Computed values

compound; space group; system; functional; result
LiMnSe2; P-3m1; -; G₀W₀@PBEsol; "lifetime of electrons at 2 eV by G0W0 from PBEsol 1.4 fs; inelastic mean free path of electrons at 2 eV by G0W0 from PBEsol 0.3 nm; inelastic mean free path of electrons at 5 eV by G0W0 from PBEsol 1.5 nm; lifetime of holes at 2 eV by G0W0 from PBEsol 3.2 fs; inelastic mean free path of holes at 2 eV by G0W0 from PBEsol 1.1 nm"
Mn2C; Pnnm; -; G₀W₀@PBEsol; "lifetime of electrons at 2 eV by G0W0 from PBEsol 3.2 fs; inelastic mean free path of electrons at 2 eV by G0W0 from PBEsol 0.7 nm; inelastic mean free path of electrons at 5 eV by G0W0 from PBEsol 0.4 nm; lifetime of holes at 2 eV by G0W0 from PBEsol 2.3 fs; inelastic mean free path of holes at 2 eV by G0W0 from PBEsol 0.4 nm; ratio of majority to minority electrons' paths at 2 eV by G0W0 from PBEsol 4.9"
Fe2CoNi; Pmmm; -; G₀W₀@PBEsol; "lifetime of electrons at 2 eV by G0W0 from PBEsol 2.2 fs; inelastic mean free path of electrons at 2 eV by G0W0 from PBEsol 1.5 nm; inelastic mean free path of electrons at 5 eV by G0W0 from PBEsol 1.2 nm; lifetime of holes at 2 eV by G0W0 from PBEsol 3.2 fs; inelastic mean free path of holes at 2 eV by G0W0 from PBEsol 0.5 nm; ratio of majority to minority electrons' paths at 2 eV by G0W0 from PBEsol 19.1"
Ag3Zn5Al3; P3m1; start: PBEsol; G₀W₀@PBEsol; "lifetime of electrons at 2 eV by G0W0 from PBEsol 17.0 fs; inelastic mean free path of electrons at 2 eV by G0W0 from PBEsol 16.6 nm; lifetime of holes at 2 eV by G0W0 from PBEsol 11.8 fs; inelastic mean free path of holes at 2 eV by G0W0 from PBEsol 11.5 nm; inelastic mean free path of electrons at 5 eV by G0W0 from PBEsol 3.9 nm"